Calculated properties

CsSCN (Pnma) | DFT (r2SCAN) | effective isotropic Poisson ratio 0.333 | elastic modulus C11 19.0 GPa | elastic modulus C12 6.9 GPa | elastic modulus C13 14.4 GPa | elastic modulus C33 27.6 GPa | elastic modulus C44 2.6 GPa